{"formula": "Ag3Cd", "sg": "P63/mmc", "xc": "revPBE+D3(BJ)", "atomic volume [Å³/atom]": 17.2}
{"formula": "ScHf₃", "sg": "P6₃/mmc", "case": "ε_[0001] = +0.8%, uniaxial", "xc": "PET-OMAD-S (machine-learned potential)", "atomic volume [Å³/atom]": 21.9}